1. GaZn₄Y (space group #65): r2SCAN density of states N(E) averaged over approximately E_F ± 0.4 eV 0.269 states/eV per atom
2. Sn₂Zn₂Sr₃ (space group #12), calcium incorporated on the strontium sublattice (12-fold site), 1 out of 15: HSE06 density of states N(E) averaged over approximately E_F ± 0.4 eV 0.344 states/eV per atom
3. PtIn5 (space group C2/m), Hg substituting for In (site 3 of 4), 1 in 20: HSE06 density of states N(E) averaged over approximately E_F ± 0.4 eV 0.230 states/eV per atom
4. GaFe₅P (space group #123): HSE06 density of states N(E) averaged over approximately E_F ± 0.4 eV 0.335 states/eV per atom, spin polarization ratio near the Fermi energy -14.11 %, maximum local spin moment 3.102 μB
5. Mg2La3Au3Sn (space group Amm2), Ag substituting for Mg, 1 in 8: r2SCAN density of states N(E) averaged over approximately E_F ± 0.4 eV 0.610 states/eV per atom
6. Pt₂Sc₃Mg (space group #26), neutral vacancy on the platinum sublattice (next to 4 Mg and 5 Sc), 24-site supercell: optB88-vdW density of states N(E) averaged over approximately E_F ± 0.4 eV 0.928 states/eV per atom
7. YRh2Pt (space group C2/m), neutral Pt vacancy (site 2 of 2), 36-atom cell: PBEsol density of states N(E) averaged over approximately E_F ± 0.4 eV 0.742 states/eV per atom
8. Cr₃N (space group #149), neutral vacancy on the chromium sublattice, 24-site supercell: HSE03 density of states N(E) averaged over approximately E_F ± 0.4 eV 0.694 states/eV per atom
9. 1T-SiTe2 (space group P-3m1): HSE06+D3(BJ) (remark: doubtful) density of states N(E) averaged over approximately E_F ± 0.4 eV 0.278 states/eV per atom
10. Cu₅Pd₂Rh (space group #139), neutral rhodium antisite on the palladium site, 32-site supercell: r2SCAN+SOC density of states N(E) averaged over approximately E_F ± 0.4 eV 0.902 states/eV per atom
11. Nb₂TiGe₂ (space group #127), neutral vacancy on the titanium sublattice, 30-site supercell: MS-PBEl density of states N(E) averaged over approximately E_F ± 0.4 eV 0.452 states/eV per atom
12. InHf₂N (space group #194), niobium incorporated on the hafnium sublattice, 1 out of 16: HSE06 density of states N(E) averaged over approximately E_F ± 0.4 eV 0.287 states/eV per atom
13. Zr₂ScP (space group #63), boron incorporated on the phosphorus sublattice, 1 out of 6: r2SCAN+SOC density of states N(E) averaged over approximately E_F ± 0.4 eV 0.800 states/eV per atom
14. vanadyl molybdate (VMoO₅) (space group #85), tantalum incorporated on the molybdenum sublattice, 1 out of 4: HSE06 density of states N(E) averaged over approximately E_F ± 0.4 eV 0.118 states/eV per atom, spin polarization ratio near the Fermi energy 100 %, total spin magnetic moment of the cell 3 μB, maximum local spin moment 0.572 μB
15. RhIrLa₂P₂O₂ (space group #115): HSE06 density of states N(E) averaged over approximately E_F ± 0.4 eV 0.353 states/eV per atom
16. Cu₅Ni₄ (space group #139): r2SCAN density of states N(E) averaged over approximately E_F ± 0.4 eV 0.767 states/eV per atom, spin polarization ratio near the Fermi energy -51.72 %, maximum local spin moment 0.515 μB